Calculated properties

r2SCAN meta-GGA predicts that the (11-20) surface of La2ZnPtO6 (R-3) (5.7 Å film) has an ionization potential of 5.69 eV.